Simulation summary

Crystal & Symmetry & System & Method & Volume [Å³ per atom] \\
\hline
Zr$_2$CN & R$\bar{3}$m, rhombohedral & under biaxial strain of +1% in the (0001) plane & DFT-PBEsol & 12.5 \\